First-principles data

crystal; space group; method; frequency of the lowest Γ-point optical mode (negative values denote imaginary frequencies) [cm^-1]
Zr2NiAl; Pmm2; DFT (PBEsol); 82.52
MgRhPdZn; F-43m; PET-MAD-S 1.6 (machine-learned potential); 153.9